First-principles data

Calculations on NbWCN [P3m1] with PBEsol yield a formation energy of -0.46 eV per atom.
With N12, we obtain for Pt4Se7Te [P3m1] (remark: doubtful: it includes the strain energy of another functional's geometry) a formation energy of -0.33 eV per atom.